Simulation summary

- CdSnO3 (space group C2/m), (100) plane strained biaxially by -2.4%: LAK average electron effective mass 0.22 m_e
- Fe3AlSi (space group Pm-3m): LDA magnetic moment per atom 0.80 μB/atom